Within HSE06, a Zn substitutional on Au (Zn_{Au}) (site 6 of 7) in Cu₂Au₁₃ in P-1 (1 out of 26) is found to have a density of states within about 0.4 eV of the Fermi level of 0.224 states/eV per atom.
Ga₄Zn₃MgBa₂ in P-4m2 was studied in r2SCAN, where its density of states within about 0.4 eV of the Fermi level equals 0.486 states/eV per atom.
Within r2SCAN+D3(BJ)-ATM, a Ru substitutional on Hf (Ru_{Hf}) (15-fold site) in AlHf₃N in Cmcm (1 out of 18) is found to have a density of states within about 0.4 eV of the Fermi level of 0.455 states/eV per atom.
Within r2SCAN, an Ag substitutional on Cu (Ag_{Cu}) (site 1 of 2) in Cu₃Sr in R-3m (x_Ag = 16.7%) is found to have a density of states within about 0.4 eV of the Fermi level of 0.368 states/eV per atom.
Within r2SCAN, Co2Ag3Cu3 in C2/m is found to have a density of states within about 0.4 eV of the Fermi level of 0.452 states/eV per atom, a spin polarisation near the Fermi level of -42.18 % and a largest spin moment on one atom of 2.028 μB.
RhPdSrGe₂ in I-4m2 was studied in r2SCAN+rVV10, where its density of states within about 0.4 eV of the Fermi level equals 0.573 states/eV per atom.
A Li substitutional on Ag (Li_{Ag}) in InAg₄ in I4/m (x_Li = 25%) was studied in TPSS, where its density of states within about 0.4 eV of the Fermi level equals 0.274 states/eV per atom.
InTi₃N₂ in P6₃/mmc was studied in LDA, where its density of states within about 0.4 eV of the Fermi level equals 0.528 states/eV per atom.
A neutral Ga-on-Hf antisite in Hf3Rh2NiGa3 in P31m (27-atom cell) was studied in r2SCAN+SOC, where its density of states within about 0.4 eV of the Fermi level equals 0.462 states/eV per atom.
Within r2SCAN+rVV10, a Cd substitutional on Pd (Cd_{Pd}) (next to 2 Ga, 2 Ge and 7 Pd) in GaPd₈Ge₂ in Immm (x_Cd = 4.17%) is found to have a density of states within about 0.4 eV of the Fermi level of 0.297 states/eV per atom.
Ni substituting for Fe in Fe2B3 in P63/mmc (25% Ni) was studied in HSE06, where its density of states within about 0.4 eV of the Fermi level equals 0.208 states/eV per atom.
Within rev-vdW-DF2, an As substitutional on Te (As_{Te}) in hexagonal palladium monotelluride (1 out of 24) (remark: doubtful) is found to have a density of states within about 0.4 eV of the Fermi level of 0.438 states/eV per atom.
Within r2SCAN, a neutral Cu monovacancy (V_{Cu}) (10-fold site) in Cu₆CaSb₄ in P3 (33 atoms/cell) is found to have a density of states within about 0.4 eV of the Fermi level of 0.360 states/eV per atom.
A neutral Au vacancy (next to 2 Au and 10 Cu) in Au5Cu7 in C2/m (36-atom cell) was studied in BEEF-vdW, where its density of states within about 0.4 eV of the Fermi level equals 0.297 states/eV per atom.
Within r2SCAN, neutral O in an interstitial position (Oᵢ) in GaInTi₂ in P4/mmm (32 atoms/cell) is found to have a density of states within about 0.4 eV of the Fermi level of 0.658 states/eV per atom.
Within HSE06, Cu₄YLaSi₄ in Cmmm is found to have a density of states within about 0.4 eV of the Fermi level of 0.201 states/eV per atom, a shear modulus (Hill average) of 78.56 GPa, a Young's modulus (Hill average) of 191.2 GPa, a highest zone-centre vibration of the computed cell of 428.7 cm⁻¹, an energy of mixing from YCu2Si2 and LaCu2Si2 in the I4/mmm structure of 10.36 meV/atom and a Poisson's ratio (Hill average) of 0.217.
Within r2SCAN+D3(BJ), Al₄CuMo in I4/mmm is found to have a density of states within about 0.4 eV of the Fermi level of 0.162 states/eV per atom.
Within PBEsol, a neutral V vacancy (site 5 of 7) in V13Cr3 in Amm2 (32-atom cell) is found to have a density of states within about 0.4 eV of the Fermi level of 1.359 states/eV per atom.
Within PBEsol, Y6AlTe2 in P-62m is found to have a density of states within about 0.4 eV of the Fermi level of 1.313 states/eV per atom.
Within HISS, a neutral Ti antisite on the Al site (Ti_{Al}) in Al₂Ni₂RhIrTi₂ in P-4m2 (32 atoms/cell) is found to have a density of states within about 0.4 eV of the Fermi level of 0.509 states/eV per atom.
A neutral Si monovacancy (V_{Si}) (site 6 of 8) in Ni₄PtIr₃Si₈ in Pm (32 atoms/cell) was studied in PBEsol, where its density of states within about 0.4 eV of the Fermi level equals 0.337 states/eV per atom.
Sc₄SbTeSeS in P2/m was studied in r2SCAN-L, where its density of states within about 0.4 eV of the Fermi level equals 0.524 states/eV per atom and its energy of mixing from Sc4SbTeSe2 and Sc4SbTeS2 in the P2/m structure equals -7.200 meV/atom.
Within r2SCAN, a Cu substitutional on Pd (Cu_{Pd}) in Ni₄PdCo₃ in Pmm2 (1 out of 4) is found to have a density of states within about 0.4 eV of the Fermi level of 0.973 states/eV per atom, a spin polarisation near the Fermi level of -72.20 %, a net spin moment of the cell of 35.1 μB and a largest spin moment on one atom of 2.038 μB.
Zn₃AgAu₄Ba₂ in C222 was studied in SG4, where its density of states within about 0.4 eV of the Fermi level equals 0.411 states/eV per atom.